{"compound": "cubic MgRuPdIn intermetallic", "space_group": "F-43m, cubic", "system": "(111) biaxial strain, ε = -1.6%", "method": "PET-OMAD-S (machine-learned potential)", "total energy per atom referenced to zero strain [meV/atom]": 7.587, "mean in-plane stress σ_∥ (positive = tensile) [GPa]": -4.888}
{"compound": "PbSnSeS", "space_group": "Pmm2", "system": "+2% biaxial strain in the (100) plane", "method": "SevenNet-l3i5 (machine-learned potential)", "total energy per atom referenced to zero strain [meV/atom]": 4.796, "mean in-plane stress σ_∥ (positive = tensile) [GPa]": 1.335}
{"compound": "Al2CS", "space_group": "P-4m2", "system": "+4.5% shear strain between [001] and [110]", "method": "DFT (PBEsol)", "total energy per atom referenced to zero strain [meV/atom]": 7.928, "shear stress [GPa]": 3.721}
{"compound": "orthorhombic yttrium aluminum nitride (Y₂AlN₃)", "space_group": "Immm, orthorhombic", "system": "+2.4% (010) biaxial strain, out-of-plane dimension fixed", "method": "DFT (PBEsol)", "total energy per atom referenced to zero strain [meV/atom]": 18.98, "mean in-plane stress σ_∥ (positive = tensile) [GPa]": 9.440}